First-principles data

Sr2PtZn (P21/m) / HSE12 / near-Fermi-level density of states (DOS, window half-width ≈ 0.2 eV) 0.405 states/eV per atom